{"formula": "Nb2Ga3Pd3", "sg": "C222", "xc": "r²SCAN", "remark": "doubtful: the cell and its end members may not have kept one structure", "alloy formation enthalpy from the I4/mmm parent compounds NbPd3 and NbGa3 [meV atom⁻¹]": 96.25}